Simulation summary

| crystal | symmetry | system | theory | remark | result |
|---|---|---|---|---|---|
| ZnGaAl | F$\bar{4}$3m | - | DFT (PBEsol) | - | density of states within about 0.2 eV of the Fermi level 0.315 states/eV per atom; mean Fermi velocity 11.47 10⁵ m/s; shear modulus (Hill average) 18.50 GPa; Young's modulus (Hill average) 51.00 GPa; elastic constant C11 86.17 GPa; elastic constant C12 61.82 GPa |
| TaNb2S2Se4 | P3m1 | on the lattice of TaPt2S2Se4 | HSE06 hybrid DFT | - | density of states within about 0.2 eV of the Fermi level 0.647 states/eV per atom |
| ScAuCo$_4$ | F$\bar{4}$3m | - | DFT (PBEsol) | - | density of states within about 0.2 eV of the Fermi level 1.291 states/eV per atom; spin polarisation near the Fermi level -80.14 %; shear modulus (Hill average) 76.36 GPa; Young's modulus (Hill average) 201.5 GPa; elastic constant C11 276.6 GPa; elastic constant C12 140.7 GPa |
| Ir$_2$AlGa | Fm$\bar{3}$m | at the lattice parameters of Ir$_2$ZnGa | DFT (PBEsol) | - | density of states within about 0.2 eV of the Fermi level 0.419 states/eV per atom; mean Fermi velocity 3.647 10⁵ m/s; Drude plasma energy (mean over directions) 4.677 eV; resistivity times mean free path, ρλ (mean over directions) 19.34 10⁻¹⁶ Ω m² |
| Nd$_2$AuZnSi$_2$ | P$\bar{6}$m2 | - | DFT (PBEsol) | doubtful: the average over energy may be far from the value at the Fermi level itself, and can even change the other way | density of states within about 0.2 eV of the Fermi level 2.815 states/eV per atom |
| ScGeO | P4/nmm | - | r²SCAN+rVV10 | doubtful | density of states within about 0.2 eV of the Fermi level 0.352 states/eV per atom |
| Ni$_3$InSn$_2$ | P6/mmm | - | WC | - | density of states within about 0.2 eV of the Fermi level 0.380 states/eV per atom |
| Sr2SnPbSi | Pm | +2.4% biaxial strain in the (010) plane, other dimensions held | r2SCAN meta-GGA | - | density of states within about 0.2 eV of the Fermi level 0.402 states/eV per atom; energy relative to the unstrained cell 10.39 meV/atom; mean in-plane stress, positive in tension 2.031 GPa |